CuAu-ordered InGaSb2 (P-4m2), +2% biaxial strain in the (001) plane | PBEsol | cell parameter a: 4.552 angstrom | c lattice constant: 6.201 angstrom | ρ: 5.531 g/cm³ | average nearest-neighbor distance: 2.726 angstrom | shortest Sb–neighbor distance in the first coordination shell: 2.696 angstrom | longest center-to-vertex distance in the Sb coordination polyhedron: 2.815 angstrom
GaIn4P3Sb2 (#160) | PBEsol | cell parameter a: 4.269 angstrom | c lattice constant: 52.90 angstrom | ρ: 5.163 g/cm³ | average nearest-neighbor distance: 2.576 angstrom
Cu6Ir3Pt (#187) | PBEsol | cell parameter a: 2.650 angstrom | c lattice constant: 21.25 angstrom | ρ: 14.82 g/cm³ | average nearest-neighbor distance: 2.568 angstrom | shortest Cu–neighbor distance in the first coordination shell: 2.521 angstrom | longest center-to-vertex distance in the Cu coordination polyhedron: 2.650 angstrom
Al2LuO6Y (#164) | r2SCAN | cell parameter a: 3.414 angstrom | c lattice constant: 11.44 angstrom | ρ: 5.954 g/cm³ | average nearest-neighbor distance: 1.927 angstrom